First-principles data

| Compound | Symmetry | Case | Functional | Result | expt. |
|---|---|---|---|---|---|
| Ca₂GaNi₂Si₃ | #38 | - | DFT-r2SCAN | B0 90 GPa | - |
| BiO₆Sr₂Ta | #87 | - | DFT-r2SCAN | V/N 14.8 Å3/atom | - |
| AsNi₂ | #36 | - | DFT-r2SCAN | magnetic moment 0.00 μB/atom | - |
| Ba4Co2Sc2O11 | R-3m | - | r2SCAN+U | E_f -2.71 eV/atom | - |
| zinc-blende cadmium sulfide | #216 | - | a fit to the RPA's screening (on r2SCAN's bands) | range-separation parameter μ 1.22 Å⁻¹ | - |
| YNi4In | F-43m | - | DFT-r2SCAN | magnetic moment 0.00 μB/atom | - |
| Ba₂Cl₉Sr₃ | #5 | - | r2SCAN+rVV10 | maximum on-site magnetic moment 0.05 μ_B | - |
| Hf₂InPd₂ | #136 | ISPIN = 1 | DFT-r2SCAN | E_f -0.69 eV/atom | - |
| Cl₃CsTl₂ | #63 | - | DFT-PBE | E_f -1.35 eV/atom | - |
| A15 trichromium silicide | - | ISPIN = 1 | DFT-r2SCAN | E_f -0.15 eV/atom | Cr3Si (Pm-3n): formation enthalpy -141.5 kJ/mol (298 K) |
| AlLiS₄Zn₂ | #82 | - | DFT-r2SCAN | ε∞ (r2SCAN) 4.71 | - |
| Rb2La2ZnS5 | P3m1 | - | r2SCAN+rVV10 | calculated band gap Eg 2.55 eV | - |